First-principles data

GGA-PBEsol predicts that rocksalt CZr (space group Fm3̄m) (at 6 GPa) (remark: without LO-TO splitting) has a maximum zone-center phonon frequency (no LO-TO splitting) of 463 cm⁻¹. In experiments on CZr (Fm-3m) at ambient pressure, the zone-centre TO phonon is 13 THz (zone-centre optical mode, TO and LO not distinguished).
GGA-PBEsol predicts that trigonal B₂NP (space group P3m1) (+0.75% biaxial strain in the (0001) plane) (remark: without LO-TO splitting) has a maximum zone-center phonon frequency (no LO-TO splitting) of 970 cm⁻¹.
GGA-PBEsol predicts that tetragonal Cd₂S₂SeZn (space group I4̄m2) (remark: without LO-TO splitting) has a maximum zone-center phonon frequency (no LO-TO splitting) of 294 cm⁻¹.
PET-OMat-S (machine-learned potential) gives cubic Cu₂GeMg (space group Fm3̄m) (remark: without LO-TO splitting) a maximum zone-center phonon frequency (no LO-TO splitting) of 257 cm⁻¹.
PET-MAD-S 1.6 (machine-learned potential) predicts that rhombohedral AlBP₂ (space group R3m) (remark: without LO-TO splitting) has a maximum zone-center phonon frequency (no LO-TO splitting) of 712 cm⁻¹.
r²SCAN predicts that fluorite-type CoSi₂ (space group Fm3̄m) (+1% uniaxial strain along [110]) (remark: without LO-TO splitting) has a maximum zone-center phonon frequency (no LO-TO splitting) of 348 cm⁻¹.
GGA-PBEsol predicts that hcp Re (+3% biaxial strain in the (10-10) plane, other dimensions held) (remark: without LO-TO splitting) has a maximum zone-center phonon frequency (no LO-TO splitting) of 112 cm⁻¹.
rigid-ion Morse (force field) predicts that argutite (GeO₂) (remark: without LO-TO splitting) has a maximum zone-center phonon frequency (no LO-TO splitting) of 975 cm⁻¹. Experimentally, GeO2 (P42/mnm) has a highest zone-centre phonon of 870 cm⁻¹ (rutile, single crystal, B2g, Raman).